Calculations on triclinic Mo₃WS₄Se₄ (P1, No. 1) with r²SCAN+rVV10 yield an alloy formation enthalpy from the Cm parent compounds MoSSe and WSSe of -1.73 meV per atom.
Calculations on tetragonal BeCuAuSiSe₄ (I-4, No. 82) with optPBE-vdW (remark: doubtful: the gap is so narrow that the bands may be crossed or inverted) yield a calculated band gap of 0.12 eV.
Calculations on hexagonal Ti₂Pb (P6₃/mmc, No. 194) with r2SCAN meta-GGA (remark: without LO-TO splitting) yield a highest phonon wavenumber at q = 0 (without LO–TO splitting) of 262 cm⁻¹.
Calculations on Lu3S2 (R-3m) with HSE06 hybrid DFT yield a single-crystal elastic constant C33 of 135.3 GPa, a single-crystal elastic constant C44 of 63.62 GPa, a Poisson's ratio from the Hill-averaged bulk and shear moduli of 0.223, a vL (polycrystal) of 4.163 km s⁻¹, a transverse acoustic velocity vT in polycrystalline form of 2.486 km s⁻¹ and an elastic Debye temperature θD of 290.8 K.
With DFT (PBEsol), we obtain for monoclinic sodium antimonite (C2/c, No. 15) (remark: doubtful) a static k value of 16.3.
Calculations on monoclinic SnTiO₃ (P2₁/m, No. 11) with DFT-LDA (remark: doubtful) yield an effective mass of electrons of 3.46 mₑ.
Calculations on tetragonal ordered Ta₀.₅Nb₀.₅Mn (P4/mmm, No. 123) with PET-OMat-S (machine-learned potential) (remark: without LO-TO splitting) yield a highest phonon wavenumber at q = 0 (without LO–TO splitting) of 279 cm⁻¹.
Calculations on orthorhombic VGa (Cmcm, No. 63) with CHGNet 0.3.0 (machine-learned potential) yield an average volume per atom of 14.3 A^3/atom.
With r2SCAN meta-GGA, we obtain for tetragonal Cu₂InO₄ (I4₁/a, No. 88) a ΔEf of -1.10 eV/atom.
Calculations on tetragonal TaAu (P4/mmm, No. 123) with HISS yield a calculated band gap of 0.00 eV.
With DFT (PBEsol), we obtain for ScNi2P2 (I4/mmm) (remark: without LO-TO splitting) a highest phonon wavenumber at q = 0 (without LO–TO splitting) of 498 cm⁻¹.
With SevenNet-l3i5 (machine-learned potential), we obtain for monoclinic Ga₂SeSTe (Cc, No. 9) a lowest zone-centre optic mode frequency (negative when imaginary) of 35.36 cm⁻¹.